Simulation summary

Zn$_{2}$STe (P-4m2, #115)
functional: PBE
lattice parameter a: 4.122 Å
lattice constant c: 5.797 Å
mass density: 4.897 g/cm^3
average nearest-neighbor distance: 2.473 Å
min. Zn–1NN distance: 2.422 Å
largest Zn–ligand distance in the first coordination shell: 2.625 Å

Nb$_{6}$CN$_{2}$ (P-3m1, #164), biaxially strained by -2% in the (0001) plane
functional: r2SCAN
lattice parameter a: 3.067 Å
lattice constant c: 14.91 Å
mass density: 8.163 g/cm^3
average nearest-neighbor distance: 2.168 Å
min. N–1NN distance: 2.163 Å
largest N–ligand distance in the first coordination shell: 2.167 Å

4H-Si (P6$_{3}$/mmc, #194)
functional: PBEsol
lattice parameter a: 3.838 Å
lattice constant c: 12.61 Å
mass density: 2.320 g/cm^3
average nearest-neighbor distance: 2.352 Å
min. Si–1NN distance: 2.351 Å
largest Si–ligand distance in the first coordination shell: 2.372 Å
experimental value: a = 3.84, c = 12.59 Å (4H, single crystal, X-ray diffraction); Si (diamond, Fd-3m): density = 2.329 g/cm³ (300 K)

VPtTe$_{4}$ (P2/m, #10)
functional: PBE+D3(BJ)
lattice parameter a: 5.624 Å
unit cell dimension b: 3.830 Å
lattice constant c: 6.842 Å
mass density: 8.524 g/cm^3
average nearest-neighbor distance: 2.690 Å
conventional unit-cell parameter β: 90.88 deg

CuCd4P3 (P-6m2), at 1 GPa
functional: PBEsol
lattice parameter a: 4.579 Å
lattice constant c: 8.547 Å
mass density: 6.484 g/cm^3
average nearest-neighbor distance: 2.590 Å

HfTaNbC$_{3}$ (I4mm, #107)
functional: PBEsol
lattice parameter a: 3.179 Å
lattice constant c: 13.47 Å
mass density: 11.91 g/cm^3
average nearest-neighbor distance: 2.227 Å

EuMo$_{2}$Fe$_{10}$ (Immm, #71)
functional: PBE+U
lattice parameter a: 4.715 Å
unit cell dimension b: 8.599 Å
lattice constant c: 8.661 Å

TiMo$_{6}$Al (Pm-3, #200), uniaxial strain ∥ [111]: +3%
functional: PBE
lattice parameter a: 5.021 Å
mass density: 8.541 g/cm^3
average nearest-neighbor distance: 2.575 Å
min. Al–1NN distance: 2.781 Å
largest Al–ligand distance in the first coordination shell: 2.834 Å
average transverse strain: -1.007 %

BaSrZrTiO$_{6}$ (Pmm2, #25)
functional: r2SCAN
lattice parameter a: 4.078 Å
unit cell dimension b: 16.10 Å
lattice constant c: 4.151 Å
mass density: 5.604 g/cm^3
average nearest-neighbor distance: 2.113 Å
largest O–ligand distance in the first coordination shell: 2.144 Å

ZrSn$_{2}$GeSi$_{2}$N$_{8}$ (Pm, #6), uniaxial strain ∥ [001]: -4.5%
functional: PBE
lattice parameter a: 8.394 Å
unit cell dimension b: 3.210 Å
lattice constant c: 8.084 Å
mass density: 4.881 g/cm^3
average nearest-neighbor distance: 1.853 Å
min. Ge–1NN distance: 1.839 Å

hcp Co (P63/mmc), -1.5% biaxial strain in the (0001) plane
functional: PBE
lattice parameter a: 2.451 Å
lattice constant c: 4.059 Å
mass density: 9.272 g/cm^3
average nearest-neighbor distance: 2.451 Å
min. Co–1NN distance: 2.451 Å
largest Co–ligand distance in the first coordination shell: 2.474 Å
experimental value: unstrained Co (P63/mmc): a = 2.507, c = 4.069 Å (293 K); unstrained Co (hcp, P63/mmc): density = 8.71 g/cm³ (298 K)

HgZn$_{3}$S$_{4}$ (P3m1, #156), biaxially strained by -0.75% in the (0001) plane
functional: PBE
lattice parameter a: 3.899 Å
lattice constant c: 13.08 Å
mass density: 5.062 g/cm^3
average nearest-neighbor distance: 2.378 Å
min. S–1NN distance: 2.344 Å
largest S–ligand distance in the first coordination shell: 2.540 Å

KInHf2O6 (I-42m), at 4 GPa
functional: PBE
lattice parameter a: 5.602 Å
lattice constant c: 8.199 Å
mass density: 7.833 g/cm^3
average nearest-neighbor distance: 2.154 Å
mean distance between the hafnium site and the 6 closest atoms: 2.080 Å

KInCr$_{2}$F$_{10}$ (Pmma, #51)
functional: PBE+U
lattice parameter a: 7.749 Å
unit cell dimension b: 7.661 Å
lattice constant c: 6.444 Å

CoNi$_{2}$TeO$_{6}$ (R3, #146)
functional: PBE
lattice parameter a: 5.160 Å
lattice constant c: 13.99 Å
mass density: 6.177 g/cm^3
average nearest-neighbor distance: 2.010 Å

NbSnS$_{2}$Se$_{2}$ (P3m1, #156), biaxially strained by -0.8% in the (0001) plane
functional: rev-vdW-DF2
lattice parameter a: 3.569 Å
lattice constant c: 12.24 Å
mass density: 5.332 g/cm^3
average nearest-neighbor distance: 2.576 Å
min. S–1NN distance: 2.510 Å
largest S–ligand distance in the first coordination shell: 2.570 Å